First-principles data

pristine TiN(100), ordered monolayer of the thiol C11H24S (R-SH → RS* + ½ H2, R = undecyl) / rev-vdW-DF2 (remark: not checked against measurements; a small difference, which magnifies errors) / reaction energy per added molecule (on going from 3.20 to 3.74 per nm², negative if favourable) -1.8 eV / reaction energy per added molecule (on going from 3.74 to 4.48 per nm², negative if favourable) -2.4 eV
Si(111), with one H on each top Si atom, ordered monolayer of the alkene C14H12 (Si-H* + R-CH=CH2 → Si-CH2CH2R*, R = biphenyl-4-yl) / rev-vdW-DF2 (remark: not checked against measurements; a small difference, which magnifies errors) / reaction energy per added molecule (on going from 3.13 to 3.91 per nm², negative if favourable) -2.7 eV / reaction energy per added molecule (on going from 3.91 to 5.21 per nm², negative if favourable) -0.5 eV
bare Ag(111) surface, ordered monolayer of the thiol C18H38S (R-SH → RS* + ½ H2, R = octadecyl) / r2SCAN+rVV10 on rev-vdW-DF2 geometries (remark: not checked against measurements; without the metal adatoms that real thiolates bind; a small difference, which magnifies errors) / reaction energy per added molecule (on going from 3.97 to 4.63 per nm², negative if favourable) -2.2 eV / reaction energy per added molecule (on going from 4.63 to 5.56 per nm², negative if favourable) -2.2 eV
adsorbate-free monoclinic WO3(001) surface, ordered monolayer of the phosphonic acid C4H11O3P (R-PO(OH)2 → RPO3H* + H*, R = butyl, H* on a surface anion) / optB88-vdW on rev-vdW-DF2 geometries (remark: not checked against measurements; a small difference, which magnifies errors; at one density or more, protons moved, so the layer isn't quite the equation's product) / reaction energy per added molecule (on going from 1.84 to 3.69 per nm², negative if favourable) -2.3 eV
pristine Cu2O(111), ordered monolayer of the carboxylic acid C19H38O2 (R-COOH → RCOO* + H*, R = octadecyl, H* on a surface anion) / rev-vdW-DF2 (remark: not checked against measurements; a non-stoichiometric surface may be more stable; a small difference, which magnifies errors; at one density or more, not every molecule is bonded to the surface; at one density or more, protons moved, so the layer isn't quite the equation's product; at one density or more, includes a rearrangement of the surface) / reaction energy per added molecule (on going from 3.23 to 4.84 per nm², negative if favourable) -2.5 eV
methylated amorphous SiO2 with 2.8 Si-CH3/nm² and 1.4 OH/nm² (model of SiOCH), inhibitor layer of acetic acid (bound by AcOH + OH* → C2H3O2* + H2O), 1.45 nm² surface unit cell / ωB97M-V//r2SCAN+rVV10 (remark: r2SCAN+rVV10 missed its lab check on layers' densities and losses; another form might fill its gaps; one patch of a glass that a learned potential made; the slab may have a lower form) / reaction energy per added molecule (from 0 to 0.7 per nm²) -0.04 eV / reaction energy per added molecule (from 0.7 to 1.4 per nm²) 0.71 eV
bare Mo(110) surface, ordered monolayer of the amine C8H19N (R-NH2 → RNH2*, R = octyl) / optB88-vdW on rev-vdW-DF2 geometries (remark: not checked against measurements; a small difference, which magnifies errors) / reaction energy per added molecule (on going from 3.58 to 4.09 per nm², negative if favourable) -1.3 eV / reaction energy per added molecule (on going from 4.09 to 4.77 per nm², negative if favourable) -1.6 eV
wurtzite-type CoO(0001) surface with a bridging OH coverage of 5.7 nm⁻² (model of the native oxide of Co), inhibitor layer of aniline (bound by aniline + OH* → C6H6N* + H2O), 1.40 nm² surface unit cell / optB88-vdW//r2SCAN+rVV10 (remark: r2SCAN+rVV10 missed its lab check on layers' densities and losses; this method nearly closes the oxide's gap) / reaction energy per added molecule (from 0 to 0.7 per nm²) -0.20 eV / reaction energy per added molecule (from 0.7 to 1.4 per nm²) -0.20 eV / reaction energy per added molecule (from 1.4 to 2.1 per nm²) -0.24 eV / reaction energy per added molecule (from 2.1 to 2.8 per nm²) -0.30 eV / reaction energy per added molecule (from 2.8 to 3.6 per nm²) -0.03 eV / reaction energy per added molecule (from 3.6 to 4.3 per nm²) 0.24 eV
bare Co(0001) surface, ordered monolayer of the thiol C4H10S (R-SH → RS* + ½ H2, R = butyl) / r2SCAN+rVV10 on rev-vdW-DF2 geometries (remark: not checked against measurements; a small difference, which magnifies errors) / reaction energy per added molecule (on going from 3.81 to 4.76 per nm², negative if favourable) -1.8 eV / reaction energy per added molecule (on going from 4.76 to 5.44 per nm², negative if favourable) -2.4 eV
clean W(110) surface, inhibitor layer of N,N-dimethylaniline (bound by PhNMe2 → C8H10N* + ½ H2), 1.48 nm² surface unit cell / optB88-vdW//r2SCAN+rVV10 (remark: r2SCAN+rVV10 missed its lab check on layers' densities and losses; its electronic state is in doubt) / reaction energy per added molecule (from 2 to 2.7 per nm²) 1.08 eV
Ge(100)-(2×1), with one H on each dimer atom, inhibitor layer of (dimethylamino)trimethylsilane (bound by SiMe3(NMe2) + H* → SiC3H9* + C2H7N), 1.28 nm² cell / optB88-vdW//r2SCAN+rVV10 (remark: r2SCAN+rVV10 missed its lab check on layers' densities and losses; the full layer is unfavourable at 200 °C and 100 Pa; this layer may not form) / reaction energy per added molecule (from 2.3 to 3.1 per nm²) 0.26 eV / reaction energy per added molecule (from 3.1 to 3.9 per nm²) 2.39 eV
clean Cu(111) surface, inhibitor layer of (dimethylamino)trimethylsilane (bound by SiMe3(NMe2) → SiC5H14N* + ½ H2), 1.48 nm² surface unit cell / optB88-vdW//r2SCAN+rVV10 (remark: r2SCAN+rVV10 missed its lab check on layers' densities and losses; this layer may not form) / reaction energy per added molecule (from 0 to 0.7 per nm²) 0.15 eV / reaction energy per added molecule (from 0.7 to 1.3 per nm²) 0.21 eV / reaction energy per added molecule (from 1.3 to 2 per nm²) 0.04 eV
adsorbate-free monoclinic HfO2(001) surface, ordered monolayer of the thiol C11H24OS (R-SH → RS* + H*, R = 11-hydroxyundecyl, H* on a surface anion) / r2SCAN+rVV10 on rev-vdW-DF2 geometries (remark: not checked against measurements; a small difference, which magnifies errors; at one density or more, includes a rearrangement of the surface) / reaction energy per added molecule (on going from 2.53 to 3.79 per nm², negative if favourable) -2.9 eV
amorphous TiO2 with 4.1 OH per nm², inhibitor layer of butylphosphonic acid (bound by BuPO3H2 + OH* → PC4H10O3* + H2O), 1.46 nm² cell / HSE06-D3(BJ)//r2SCAN+rVV10 (remark: r2SCAN+rVV10 missed its lab check on layers' densities and losses; one patch of a glass that a learned potential made) / reaction energy per added molecule (from 0 to 0.7 per nm²) -1.65 eV / reaction energy per added molecule (from 0.7 to 1.4 per nm²) -1.42 eV / reaction energy per added molecule (from 1.4 to 2 per nm²) -1.24 eV / reaction energy per added molecule (from 2 to 2.7 per nm²) -1.74 eV / reaction energy per added molecule (from 2.7 to 3.4 per nm²) -1.06 eV / reaction energy per added molecule (from 3.4 to 4.1 per nm²) -0.11 eV
pristine (0001) face of the α polymorph of Al2O3, ordered monolayer of the alcohol C8H18O (R-OH → RO* + H*, R = octyl, H* on a surface anion) / optB88-vdW on rev-vdW-DF2 geometries (remark: not checked against measurements; a small difference, which magnifies errors; at one density or more, protons moved, so the layer isn't quite the equation's product; at one density or more, a surface atom has sunk, which raises the work function, and another form may be as low) / reaction energy per added molecule (on going from 2.56 to 3.41 per nm², negative if favourable) -2.6 eV / reaction energy per added molecule (on going from 3.41 to 5.11 per nm², negative if favourable) -2.6 eV
bare Ru(0001), inhibitor layer of isopropanol (bound by iPrOH → C3H7O* + ½ H2), 1.57 nm² cell / rev-vdW-DF2//r2SCAN+rVV10 (remark: r2SCAN+rVV10 missed its lab check on layers' densities and losses) / reaction energy per added molecule (from 3.8 to 4.4 per nm²) -0.10 eV